1. lithium gadolinium copper oxide (LiGd₄CuO₈) (Cmmm): r2SCAN antiferromagnetic-to-paramagnetic transition temperature 8.4 K, magnetic ordering temperature in the mean-field approximation 14 K, θCW -22 K, energy width of the spin-wave spectrum 1.1 meV, maximum magnon velocity 0.33 km/s
2. cesium lanthanum neptunium oxide (Cs₄LaNp₃O₁₂) (I4/mmm), 237Np Mössbauer spectrum: r2SCAN ⟨δ⟩ relative to NpAl₂ -48 mm/s
3. Sm₄Si₂O₇S₃ (I4₁/amd): r2SCAN S 3p orbital occupancy per atom 4.8, centroid of the occupied S 3p PDOS (E_VBM = 0) -1.55 eV
4. Mg₅RhAu₆ intermetallic (Immm): r2SCAN unscreened Drude plasma frequency ħω_p 5.45 eV, minimum principal-axis bare plasma energy ħω_p,min 4.88 eV, negative of the ratio of the real to the imaginary part of the permittivity at 633 nm 0.72, αs (opaque sample) 26 %, visible transmittance T_vis at a film thickness of 10 nm 21 %, hyperbolic bandwidth 0.00 eV
5. barium palladium arsenide (BaPdAs) (I4₁md): r²SCAN+rVV10 mean Ba Bader volume 25.7 Å^3, mean Pd Bader volume 24.0 Å^3, mean As Bader volume 26.5 Å^3
6. Sc₂Ni₄Zn₅ intermetallic (Fmmm): r2SCAN average volume per atom 14.7 Å^3/atom
7. Sc2VTe4 (Cm): r²SCAN+rVV10 ΔEf -1.20 eV/atom
8. Ca₁₀Si₃O₁₂(SO₄)₃F₂ (P-6): r2SCAN mean Bader charge on calcium atoms 1.65 e, mean Bader charge on silicon atoms 3.30 e, mean Bader charge on sulfur atoms 4.09 e, mean Bader charge on oxygen atoms -1.54 e, mean Bader charge on fluorine atoms -0.85 e